Computed values

r2SCAN meta-GGA run on hexagonal HfPRu(11-20) surface in P-62m, No. 189 finished: surface energy per unit area = 2.10 J/m^2